Simulation summary

[PBE] ordered HgSnSe0.5Te1.5 in #123: density = 7.703 g/cm³, mean distance to the nearest neighbour = 3.055 Å, lattice constant a = 4.345 Å, lattice constant c = 12.56 Å, mean distance from the Hg site to its 6 nearest neighbours = 3.097 Å
[PBEsol] TiPdAgIn in #216: density = 9.394 g/cm³, mean distance to the nearest neighbour = 2.787 Å, lattice constant a = 6.436 Å, mean distance from the In site to its 8 nearest neighbours = 2.787 Å
[PBEsol] Y2Sc2AlN5 in #160: density = 5.114 g/cm³, mean distance to the nearest neighbour = 2.260 Å, lattice constant a = 3.232 Å, lattice constant c = 39.28 Å, mean distance from the Al site to its 6 nearest neighbours = 2.172 Å
[PBE+D3(BJ)] SnCdSeTe in #160: density = 5.571 g/cm³, mean distance to the nearest neighbour = 2.775 Å, lattice constant a = 4.340 Å, lattice constant c = 24.00 Å, mean distance from the Cd site to its 4 nearest neighbours = 2.772 Å
[PBE] YBiAl2O6 in I-42m: density = 6.950 g/cm³, mean distance to the nearest neighbour = 2.009 Å, lattice constant a = 5.304 Å, lattice constant c = 7.608 Å, mean distance from the Bi site to its 4 nearest neighbours = 2.447 Å
[PBE] Y2ScTaO7 in #65: density = 5.868 g/cm³, mean distance to the nearest neighbour = 2.099 Å, lattice constant a = 7.316 Å, lattice constant b = 10.50 Å, lattice constant c = 3.798 Å, mean distance from the Y site to its 6 nearest neighbours = 2.293 Å
[r2SCAN] ordered Sn0.25Si0.75 in #51: density = 3.643 g/cm³, mean distance to the nearest neighbour = 2.420 Å, lattice constant a = 3.990 Å, lattice constant b = 8.127 Å, lattice constant c = 5.707 Å, mean distance from the Sn site to its 4 nearest neighbours = 2.664 Å
[PBEsol] Sr2Zr2O5Te in I422, at 2 GPa: density = 5.733 g/cm³